Task: estimate the DFT-PBEsol result for Mn4Ir2Co (R-3m) (on the lattice of Ti4Ir2Co).
Answer: net magnetization 2.1 Bohr magnetons per atom

Task: estimate the N12 result for Fe2CoB2 (Immm) (at 10 GPa).
Answer: net magnetization 0.7 Bohr magnetons per atom

Q: What does mBEEF give for FeNi3 (I4/mmm, no. 139) (using the FePd3 cell parameters)?
A: The net magnetization is 1.4 Bohr magnetons per atom.
Experimentally, unstrained FeNi3 (Cu3Au type, Pm-3m) has a saturation moment per atom of 1.2 μB (0 K, ordered state).

Task: estimate the DFT-r2SCAN result for Mg3MnN2O (P4/mmm).
Answer: net magnetization 0.5 Bohr magnetons per atom

Task: estimate the rVV10 result for Ti2ZrMoS8 (P2/m, no. 10) (-2.25% [100] uniaxial strain).
Answer: net magnetization 0.0 Bohr magnetons per atom

Task: estimate the MS2 result for Sr2CoWO6 (Fm-3m, no. 225) (remark: doubtful: the run may have ended in a false, metastable or unconverged electronic or spin state).
Answer: net magnetization 0.1 Bohr magnetons per atom

Task: estimate the DFT-r2SCAN result for MnPt6Ni (P4/mmm, no. 123).
Answer: net magnetization 0.8 Bohr magnetons per atom

Task: estimate the DFT-PBEsol result for BaSc2FeO6 (R-3) (+1.5% shear strain between [0001] and [1-100]).
Answer: net magnetization 0.2 Bohr magnetons per atom

Q: What does DFT (LDA) give for Fe5Sn (P-3m1, no. 164)?
A: The net magnetization is 1.8 Bohr magnetons per atom.

Task: estimate the DFT-PBEsol result for RbMnC3N3 (Fm-3m, no. 225).
Answer: net magnetization 0.1 Bohr magnetons per atom

Q: What does rVV10 give for Mn4Pd3Ni (I4/mmm, no. 139)?
A: The net magnetization is 2.2 Bohr magnetons per atom.

Q: What does DFT-PBEsol give for TaNbMn2Ni4 (P4/mmm, no. 123) (+1% strain along [001], no Poisson relaxation)?
A: The net magnetization is 0.6 Bohr magnetons per atom.

Q: What does rev-vdW-DF2+U give for FeMoO4Cl (P4/nmm, no. 129)?
A: The net magnetization is 0.0 Bohr magnetons per atom.

Task: estimate the PBEsol+SOC result for Co6PdRu (Pmm2, no. 25).
Answer: net magnetization 1.2 Bohr magnetons per atom

Task: estimate the LDA (VWN) result for MoPtCo6 (P4/mmm).
Answer: net magnetization 0.7 Bohr magnetons per atom

Q: What does DFT (LDA) give for RuAgCo (Pmm2) (on the lattice of RuIrCo)?
A: The net magnetization is 0.5 Bohr magnetons per atom.